rev-vdW-DF2 gives the reaction TiCpCl* → Ti(Cp)* + Cl* on Al-terminated Al3Ti(110) (remark: this method puts whole depositions too far uphill) a ΔE of reaction with adsorbates at infinite separation of 0.14 eV.
r2SCAN+rVV10 predicts that bis(2,4-dimethylpentadienyl)ruthenium adsorbed on a full inhibitor layer of acetic acid (bound by AcOH + NH2* → C2H3O2* + NH3; 4.3 per nm²) on amorphous Si3N4 surface with 4.3 NH2 nm⁻² and 4.3 NH nm⁻² (1.16 nm² cell) (remark: not checked against measurements; one patch of a glass that a learned potential made; the slab has a lower form) has a ΔE_ads for the molecularly adsorbed state (negative = stable) of -0.81 eV.
r2SCAN+rVV10 gives the etch reaction PdCl2(s) + CO(g) → PdCl2(CO)(g) of bulk PdCl2 crystal (Pnnm) an energy of the overall reaction per atom removed of 1.11 eV.
LAK on r2SCAN geometries gives an O atom (bonded to 3 In and 1 Ga at 1.84 to 2.56 Å) in amorphous oxide with a metal composition of In:Ga:Zn = 4:2:3 (defect-free, quenched sample 2) (remark: such values missed their lab check; a learned potential made the glass) a ¹⁷O quadrupole coupling constant (C_Q) of -3.62 MHz.
PBE0-D3(BJ)//ωB97X-D3(BJ) gives a ligand-exchange intermediate for WF6(g) + BCl3(g) → WClF5(g) + BCl2F(g) (singlet, with both the old and the new bonds) (remark: not checked against measurements) a 298 K enthalpy referenced to the isolated reactants of 60.7 kJ/mol.
PBEsol predicts that SrTiO3 with the perovskite structure ((110) film clamped to the lattice of CaRuO3, space group Imm2, pseudocubic axes a ≤ b) (remark: not checked against measurements) has an a-axis length of 3.881 angstrom, a b-axis lattice constant of 3.881 angstrom, a cell length c of 3.808 angstrom, a volume per formula unit of 57.32 Å³, an avg. ∠M–X–M (X = anion linking MX₆ octahedra) of 168.6 deg and a greatest deviation of any interaxial angle from 90° of 2.1 deg.
rev-vdW-DF2 predicts that an ordered monolayer of the aminosilane C6H17NSi (O-H* + R-SiMe2(NMe2) → O-SiMe2R* + HNMe2, R = ethyl) on OH-covered (0001) face of α-Al2O3 bearing 15.3 bridging OH groups per square nanometre (3.41 molecules per nm², 2 per cell) (remark: this kind of calculation missed its lab check; such changes were mostly too negative) has a coating-induced vacuum level shift without band bending of 0.50 eV.
harmonic transition-state theory on r2SCAN+rVV10//rev-vdW-DF2 predicts that the loss of one H atom from adsorbed CHNH2 to the Mo(321) surface, leaving CNH2* and H* (remark: the same calculation in rev-vdW-DF2 missed its lab check on barriers) has a log10 of the forward rate constant in s⁻¹ at 200 °C of 10.6, a log10 of the forward rate constant in s⁻¹ at 300 °C of 11.0, a log10 of the forward rate constant in s⁻¹ at 400 °C of 11.3 and a log10 kb (s⁻¹ per site, unit coverages) at 300 °C of 2.5.